We ran BEEF-vdW on Pt2NbCd in P4/mmm, No. 123 and found that its ΔEf is -0.52 eV atom⁻¹.

We ran r²SCAN on Cu2ScYSi2 in Imm2, No. 44 and found that its ΔEf is -0.68 eV atom⁻¹.

When GaZn2CuSr in Imm2, No. 44 is calculated with PBEsol, the ΔEf is -0.23 eV atom⁻¹.

We ran BEEF-vdW on Zn2Ca7SrBa2 in I4mm, No. 107 and found that its ΔEf is -0.06 eV atom⁻¹.

We ran HSE06 on AgZr3 in Pm-3n, No. 223 (remark: doubtful: it includes the strain energy of another functional's geometry) and found that its ΔEf is 0.02 eV atom⁻¹.

We ran PBEsol on Mo3TiCN3 in Pm-3m, No. 221 and found that its ΔEf is -0.59 eV atom⁻¹.

We ran vdW-DF2 on Sn2Ir2Ag in P-3m1, No. 164 and found that its ΔEf is 0.12 eV atom⁻¹.

We ran HSE06 on Al2Fe2La2C in C2/m, No. 12 and found that its ΔEf is 0.05 eV atom⁻¹.